{"compound": "SrZn3", "space_group": "R-3m", "method": "PBEsol", "bulk modulus [GPa]": 47}
{"compound": "MoTi₂Nb", "space_group": "Fm-3m, no. 225", "method": "rev-vdW-DF2", "bulk modulus [GPa]": 161}
{"compound": "Sn₃InLu₂O₆", "space_group": "C2/m, no. 12", "method": "PBEsol", "bulk modulus [GPa]": 114}
{"compound": "Cd₆MgSeTe₆", "space_group": "R3m, no. 160", "method": "PET-OMat-S+D3(BJ) (machine-learned potential)", "bulk modulus [GPa]": 40}
{"compound": "YSc5AlN7", "space_group": "R3m", "method": "MACE-MPA-0 (machine-learned potential)", "bulk modulus [GPa]": 191}
{"compound": "In₂AgBa", "space_group": "R3m, no. 160", "method": "PBEsol", "bulk modulus [GPa]": 41}
{"compound": "KCs₂I₃", "space_group": "P-3m1, no. 164", "method": "PBEsol", "bulk modulus [GPa]": 11}
{"compound": "Zn₂MgSTeSe", "space_group": "C2, no. 5", "method": "PBEsol", "bulk modulus [GPa]": 56}